First-principles data

Crystal & Symmetry & Case & Functional & Remark & Result \\
\hline
HfZr5C3N3 & P3m1 & - & r2SCAN & - & bulk resistivity at room temperature 34.7 μΩ cm \\
Nb2TaMo3 & P2/m & - & LDA & doubtful: it includes the strain energy of another functional's geometry & enthalpy of formation -0.08 eV per atom \\
V4AlSnC2 & P-6m2 & - & HSE06 & - & density of states N(E) averaged over approximately EF ± 0.2 eV 0.355 states/eV per atom \\
AlBNAs & Pmm2 & on the lattice of AlBNP & LDA & - & density of states N(E) averaged over approximately EF ± 0.2 eV 0.167 states/eV per atom; Fermi-surface average of vF 8.696 10⁵ m/s \\
ScPdCu & I4mm & - & optPBE-vdW & - & average volume per atom 16.4 A^3/atom \\
NiRhAl2 & P4/mmm & - & r2SCAN & - & frequency of the lowest Γ-point optical mode (negative values denote imaginary frequencies) 135.4 cm⁻¹ \\
In3GaAl2N6 & P3m1 & +2.4% biaxial strain in the (0001) plane & PBEsol & - & strain-induced change in total energy 13.70 meV/atom; average in-plane stress (tensile positive) 6.751 GPa \\
Mg2GeSiAs4 & I-4 & - & AFQMC & - & cohesive energy (E_coh) 3.334 eV per atom \\